First-principles data

At the r²SCAN+rVV10 level, a single silver adatom on the clean (100) surface of silicon with a p(2×2) buckled-dimer reconstruction (remark: this method missed its lab check on barriers; a lower route may have been missed) shows a hopping diffusion barrier in the second easiest direction of 0.707 eV.
At the rev-vdW-DF2//r²SCAN+rVV10 level, the etch step PF3(g) → F (on 2 Ga) + PF2 (on 1 Ga and 1 O), with the surface's Ga-O parted (PF3 breaking its P-F bond) on adsorbate-free β-Ga<sub>2</sub>O<sub>3</sub>(010) (cell area 1.37 nm²) (remark: not checked against measurements; the surface is metastable, as it has a lower form) shows a reaction energy (from the separated reactants to the product) of -2.55 eV.
At the r²SCAN+rVV10 level, the reaction SnCl4(g) → SnCl3* + Cl* (dissociative adsorption) at the two atoms of one dimer (bare Ge and bare Ge) on otherwise H-covered Ge(001)-2×1 (2.56 nm² cell) (remark: not checked against measurements) shows a reaction energy (from the separated reactants to the product) of -2.64 eV.
At the r²SCAN-D4//ωB97X-D3(BJ) level, the gas-phase protolysis Rh(EtCp)(CO)2 + N<sub>2</sub>H<sub>4</sub> → Rh(NH<sub>2</sub>NH)(CO)<sub>2</sub> + EtCpH (EtCpH: 1-ethylcyclopentadiene) (remark: the same calculation in ωB97M-V missed its lab check on transition metals' reaction enthalpies) shows a reaction enthalpy at 298 K of 79.5 kJ/mol.
At the DD-PBE0 on r²SCAN+rVV10 geometries level, a rutile (101) TiO<sub>2</sub>/SiO<sub>2</sub> SL (3 cation layers alternating with 1, no applied stress, P21/c space group) (remark: not checked against measurements) shows a calculated band gap of 3.26 eV.
According to HISS, interstitial H near the a-HfO<sub>2</sub>/a-SiO<sub>2</sub> interface (distance to interface 1 = 4.0 Å, in a-HfO<sub>2</sub>, CN(O) = 1 at q = +2, CN(Hf) = 3 at q = -1) (remark: one site in one model; a metastable level in HSE06; the glass itself may hold the carrier; the H stays a proton, with its electrons on the stack's own atoms; the same calculation in HSE06 missed its lab check) has a transition level above valence band of amorphous HfO2 (+1/0) of 6.23 eV.
According to DFT-r2SCAN, a struck N lattice atom in Si<sub>2</sub>N<sub>2</sub>O (sinoite-type, c < b < a setting, 3-coordinated by Si, 200-atom cell, T = 0 K, PKA aimed ~3° off a bond axis, towards the bonded neighbour, 3° from the closest bond direction, 167° from c, passing 0.1 Å from the Si atom 1.7 Å ahead, one run, E<sub>PKA</sub> = 74 eV) (remark: not checked against measurements) has a potential energy over the perfect crystal's (at the trajectory's highest frame) of 51.90 eV.
At the DFT-r2SCAN level, N-doped InAs (F-43m, 5.6×10²⁰ cm⁻³, 3.12% of As sites substituted) (regular array of uncharged dopant atoms, r2SCAN+rVV10-optimized cell of the undoped host, spin-orbit effects omitted) (remark: not checked against measurements; the doped cell is a semimetal) shows a band velocity relative to the undoped band's (corrected for the array's band folding, conduction band, at the level that one electron per dopant would reach) of 0.96, a spectral weight kept by the unfolded band (conduction band, at the level that one electron per dopant would reach) of 77 %, a share of the band on N (conduction band, at the level that one electron per dopant would reach) of 1.1 % and a share of the band on the replaced atom before doping (conduction band, at the level that one electron per dopant would reach) of 1.0 %.
According to r²SCAN+rVV10, a loss peak (mostly the O-H stretch of hydrogen-bonded OH bonded to Si; the higher in wavenumber of 2 such) in the infrared difference spectrum (after less before, reacting groups only, field normal to the surface, 20 cm-1 line width) of the step Hf-O-H* + ZnEt2 → Hf-O-ZnEt* + C2H6 (earlier: HfCl4 binds at O-H and loses Cl as HCl, then H2O replaces the grafted group's Cl with OH, releasing HCl (three times)) on α-cristobalite SiO<sub>2</sub>(101) surface with 4.9 single silanol groups per nm² (1.6 nm² surface cell) (remark: not checked against measurements; the product may have lower forms) has an infrared intensity lost (per cell, as that of one line of the same height) of 380 km/mol.
According to DFT-PBEsol, a foreign Ge atom on the (110) crystal face of Mo (Im-3m, #229) (substitutional Ge on a mid-terrace top-layer Mo site of unreconstructed vicinal (5 4 -1), 11.5 Å wide terraces, one Ge every 8.1 Å along the [1-11] step direction) has a height above the unrelaxed terrace of 0.14 Å and a shortest Ge-Mo distance of 2.73 Å.
According to r²SCAN with half a core hole, an O atom (of a hydroxyl; neighbours Zn at 1.99 Å (which has 4 O), In at 2.15 Å (5 O), Zn at 2.32 Å (5 O); H at 0.987 Å; 0.99 Å from the defect) at interstitial H (charge +1; as a hydroxyl; nearest metals Zn at 2.3 Å, Zn at 2.4 Å, In at 2.7 Å, Zn at 2.9 Å and In at 2.9 Å) in amorphous ternary oxide containing indium and zinc in a mole ratio of 2 to 1 (1 eV broadening, energies calibrated against the measured ZnO peak) (remark: such values missed their lab check; a learned potential made the glass) has an onset of the O K-edge absorption (where the cross-section reaches 0.25 Mb) of 533.36 eV, a centroid of the O K-edge absorption (over 528 to 548 eV) of 539.93 eV, a peak energy of the O K-edge absorption (1st of 2 peaks) of 535.8 eV and a peak energy of the O K-edge absorption (2nd of 2 peaks) of 540.3 eV.
At the r²SCAN on r²SCAN+rVV10 geometries level, a surface Hf atom (bonded to 4 O, and to Cl of the adsorbate; 0.8 Å below the adsorbate-free surface's top heavy atom) beside reacted Cl2 (split into Cl (on Hf) and Cl (on O)) on clean m-HfO<sub>2</sub>(001) (adsorption density 0.95 nm⁻²) (remark: the surface is metastable, as it has a lower form; other products may be lower) shows a Bader charge of Hf (ground state) of 2.52 e and a Bader charge of Hf (with the core hole, counting its charge) of 2.64 e.
According to binary-encounter-Bethe (BEB) theory on G0W0 levels//ωB97X-D3(BJ), gaseous Ag(N2) (name: (dinitrogen)silver) (remark: not checked against measurements) has an electron-impact ionization rate coefficient (Maxwellian electrons, kT = 2 eV) of 7.5e-16 m³/s, an electron-impact ionization rate coefficient (Maxwellian electrons, kT = 3 eV) of 3.7e-15 m³/s, an electron-impact ionization rate coefficient (Maxwellian electrons, kT = 5 eV) of 1.7e-14 m³/s and an electron-impact ionization rate coefficient (Maxwellian electrons, kT = 10 eV) of 7e-14 m³/s.
At the DFT-r2SCAN level, the Cl-O pair (Cl off-centre on a vacant Ir site and O off-centre on a vacant Ir site) in cubic Ir (Fm-3m) (108-atom supercell, d(Cl–O) = 2.69 Å, site separation 2.72 Å, no common host neighbours, Cl coordinated by 4 Ir, O by 3 Ir) shows a change in the relaxation volume on pairing of -0.4 Å³, a largest displacement of a host atom of 0.14 Å, a Bader charge of Cl of -0.32 e, a shortest Cl-Ir distance of 2.42 Å, a displacement of Cl off the lattice site of 1.10 Å and a Bader charge of O of -0.81 e.
At the r²SCAN on HSE06 geometries level, a defect pair of a N substitutional on O and an interstitial H atom in theta-Al<sub>2</sub>O<sub>3</sub> (charge +1, spin 1/2, on the O site with 3 Al at a mean 1.79 Å, about C1 symmetry, nucleus: O with 3 Al at 1.75 to 1.88 Å, 2.84 Å from the atom with the most spin) (remark: this charge is never the stable one; in a test radical the isotropic part was over 25% off the all-electron value) shows an isotropic ¹⁷O hyperfine coupling a of -2.68 MHz and an axial ¹⁷O hyperfine coupling b (A∥ = a + 2b) of -2.73 MHz.
According to HISS, As_Ga near the Al<sub>2</sub>O<sub>3</sub>/cation-terminated In<sub>0.5</sub>Ga<sub>0.5</sub>As(001) interface (3.1 Å into the In0.5Ga0.5As from interface 1, the upper cation-terminated (001) face of In0.5Ga0.5As against Al2O3, at a site bonded to 4 As, Fermi level at the VBM of In0.5Ga0.5As, against grey As and α-Ga) (remark: one site in one model; a hybrid's energy for a metal is a doubtful reference; not checked against measurements) has a formation energy (charge +2) of 1.39 eV and a formation energy (charge +1) of 1.78 eV.
According to optB88-vdW on rev-vdW-DF2 geometries, an ordered monolayer of the thiol C8H18S (R-SH → RS* + H*, R = octyl, H* on a surface anion) on bare tetragonal SrTiO3(001), TiO2-ended (molecular coverage 4.95 nm⁻², 3 per periodic cell) (remark: this kind of calculation missed its lab check; such changes were mostly too negative; protons moved, so the layer isn't quite the equation's product) has a change in work function on coating (the step in the vacuum level, with no band bending) of -0.27 eV.
At the HSE06 ΔSCF on r²SCAN geometries level, a Ga atom (with a share of the trapped electrons; neighbours O at 1.90, 1.90 and 1.94 Å; nearest metal Ga at 2.65 Å; 1.55 Å from the defect) at an O vacancy (charge 0; the missing O was bonded to 3 Ga; nearest metals Ga at 1.5 Å, Ga at 1.6 Å, Ga at 2.1 Å, Ga at 3.3 Å and Ga at 3.4 Å) in amorphous ternary oxide containing indium and gallium in a mole ratio of 1 to 5 (remark: not checked against measurements; a learned potential made the glass) shows a core-level Ga 2p binding-energy shift (relative to its element's mean in the defect-free film) of -0.19 eV.
According to DFT-HSE06, a defect pair of a Mn substitutional on Ga and the N self-interstitial in wurtzite GaN (P6<sub>3</sub>mc, #186) (charge 0, spin 5/2, about C1 symmetry, nucleus: Ga with 4 N at 1.92 to 1.96 Å, 3.13 Å from the atom with the most spin) (remark: a state with opposed spins is lower; not HSE06's ground state) has a net spin on the atom (in its Voronoi cell) of 0.009 electrons, a net s spin on the atom (in its PAW sphere) of 0.003 electrons, a net p spin on the atom (in its PAW sphere) of 0.003 electrons and a net d spin on the atom (in its PAW sphere) of 0.002 electrons.
According to harmonic transition-state theory on RPBE//rev-vdW-DF2, the CHCCHCHCHC* fragmentation step giving CCHCHCHC* + CH* on an Pt(111) slab has a log10 of the forward rate constant in s⁻¹ (200 °C) of 0.9, a log10 of the forward rate constant in s⁻¹ (300 °C) of 3.1, a log10 of the forward rate constant in s⁻¹ (400 °C) of 4.6 and a log10 of the backward rate constant in s⁻¹ (300 °C, per site at unit coverages) of -1.0.
At the LAK on r²SCAN geometries level, a Ga atom (bonded to 5 O at 1.83 to 2.21 Å) in amorphous In-Ga oxide (In:Ga = 1:2) (defect-free, quenched sample 8) (remark: such values missed their lab check; a learned potential made the glass) shows a quadrupole coupling C_Q of ⁷¹Ga of 19.4 MHz.
At the G0W0@ωB97X-D3(BJ)//ωB97X-D3(BJ) level, gaseous FeI2(CO)3 (name: tricarbonyldiiodoiron) (remark: not checked against measurements; a ground state's spin is unsure) shows a binding energy of occupied level 25 (counted from the highest, with levels of like energy grouped) of 20.6 eV, a binding energy of occupied level 26 (counted from the highest, with levels of like energy grouped) of 20.9 eV, a binding energy of occupied level 27 (counted from the highest, with levels of like energy grouped) of 36.2 eV and a binding energy of occupied level 28 (counted from the highest, with levels of like energy grouped) of 37.0 eV.
According to RPBE//rev-vdW-DF2, the reaction HCOOH* → HCOO* + H* on Ru(0001) precovered with 5.9 CO per nm² (1.02 nm² cell) has a reverse activation barrier from the separately adsorbed products of 1.09 eV and an energy of the transition state less that on the clean surface, both relative to the gas of 0.31 eV.
At the DFT-r2SCAN level, the recoil ejection of TiO from the surface of clean TiN(100) after substituting O for N at 5.6 nm⁻² (TiO with its bridging ligands kicked collectively along the outward normal, 3 Ti–N + 1 Ti–O + 4 O–Ti bonds to the surface, Ti depth 0.27 Å below the top atom, cell area 0.71 nm², 0 K) shows a mean Bader charge of the N bonded to it (before the kick) of -1.77 e, a mean Bader charge of the O bonded to it (before the kick) of -1.43 e and a mean Bader charge of the Ti bonded to it (before the kick) of 1.70 e.